First-principles data

At the PBEsol on HSE06 geometries level, the C_As–V_As complex in zinc-blende gallium arsenide (charge +1, spin 1/2, about Cs symmetry, nucleus: As with 4 Ga at 2.45 to 2.48 Å, 2.45 Å from the atom with the most spin, mean of 2 alike) (remark: this charge is never the stable one) shows an eQV_zz/h at the ⁷⁵As nucleus of 29.1 MHz and a N↑ − N↓ in the atom's Voronoi cell of 0.029 electrons.